Simulation summary

crystal	symmetry	functional	result
CuAuZn5	Imma	DFT (r2SCAN)	interband ε2 (3 eV) 13; interband ε2 (5 eV) 3.8
Ba(OH)2·3H2O	#62	r2SCAN+rVV10	electron density of states mass 0.46 m_e; effective density of conduction states at 300 K 7.8e+18 per cm³; distance to the next conduction band 1.22 eV; hole mass 9.8 m_e; hole density of states mass 9.7 m_e; effective density of valence states at 300 K 7.6e+20 per cm³
HfH2Te	R3m	DFT (r2SCAN)	calculated band gap 0.55 eV
C8H12N2O3	#4	r2SCAN+rVV10	hole mass (at 10° from a) 2.1 m_e; hole mass (at 10° from the normal to the ab plane) 4.2 m_e; hole mass (along b) 45 m_e
ordered Ge0.4375Si0.5625	#1	r2SCAN+SOC	valence spin splitting 0.00 meV; conduction spin splitting 0.00 meV
Ca8ZnSn2 intermetallic	#12	DFT (r2SCAN)	formation energy -0.42 eV per atom
Sr3IrIn	Pmmn	DFT (r2SCAN)	elastic constant (C44) 2.9 GPa; elastic constant (C55) 17.6 GPa; elastic constant (C66) 13.4 GPa
KCuCl4	P21/c	r2SCAN+SOC	valence spin splitting 0.00 meV; valence spin splitting coefficient α 0.00 eV Å; conduction spin splitting 0.00 meV; conduction spin splitting coefficient α 0.00 eV Å
Y3Pd3Cu intermetallic	#44	DFT (r2SCAN)	mean Bader basin volume (Y) 16.1 Å³; mean Bader basin volume (Pd) 27.0 Å³; mean Bader basin volume (Cu) 19.0 Å³
Mg4Au3Bi intermetallic	#166	DFT (r2SCAN)	electrons per atom (filled shells, Au 5d) 9.8; band centre from the Fermi level (filled shells, Au 5d) -5.01 eV; electrons per atom (filled shells, Bi 6s) 1.9; band centre from the Fermi level (filled shells, Bi 6s) -11.19 eV; electrons per atom (filled shells, Bi 6p) 4.6; band centre from the Fermi level (filled shells, Bi 6p) -2.66 eV
Ta2NiRh intermetallic	#99	DFT (r2SCAN)	nearest neighbours (Ta–Ni) 2.55 Å; nearest neighbours (Ta–Rh) 2.65 Å
CsInNpF6	P312	r2SCAN+U	quadrupole coupling size (In) 51.5 MHz; highest NQR line (In) 8.59 MHz; field gradient Vzz (F) 2.72 ×10²¹ V/m²; field gradient's asymmetry (F) 0.51